DFT results

HSE06 on r2SCAN geometries predicts that an O atom (bonded to 2 Ga and 1 Zn at 1.83 to 2.09 Å) in amorphous InGaZnO4 of low density (5.24 g/cm³) (defect-free, quenched sample 5) (remark: such values missed their lab check; a learned potential made the glass) has a quadrupole coupling C_Q of ¹⁷O of 4.79 MHz.